First-principles data

(101)-oriented α-cristobalite SiO₂ with a single-silanol surface concentration of 4.9 × 10¹⁴ cm⁻², C atom (in C6H18HfN3OZn; bonded to 3 H and N; one of 6 alike) of the adsorbed product of the step Zn-O-H* + Hf(NMe2)4 → Zn-O-Hf(NMe2)3* + HNMe2 (earlier: ZnMe2 binds at O-H and loses Me as CH4, then H2O replaces the grafted group's Me with OH, releasing CH4), coverage = 0.61/nm2; HSE06 ΔSCF on r²SCAN+rVV10 geometries (remark: not checked against measurements; the product may have lower forms); C 1s ΔBE (ref.: C bound to 3 H and 1 N in gaseous Hf[N(CH3)2]4) 0.59 eV